Compound & Case & Functional & Remark & Vacuum-referenced energy of the slab's highest occupied state after reaction and desorption of any volatile product [eV] & Lowest unoccupied eigenvalue of the reacted slab, referenced to the vacuum level, with no gas-phase products present [eV] & Outward surface dipole change per cell from before to after the step, with any gas-phase product removed [e Å] \\
\hline
a-SiO₂ with a free-OH surface coverage of 1.4 groups/nm² & etch step (*O)Si(OH)3 + H2O(g) → *OH + Si(OH)4(g) (H2O breaking the last Si-O back bond; once the site has reacted with 2 H2O), at the Si that starts bonded to O at 1.61, O at 1.63, O at 1.63 and O at 1.63 Å, whose 1.63 Å bond breaks, 1.45 nm² cell & r2SCAN+rVV10 & one patch of a glass that a learned potential made; one site of one small amorphous model; the reference surface relaxed to a lower form; the surface is metastable, as it has a lower form & -7.44 & -1.77 & 0.30 \\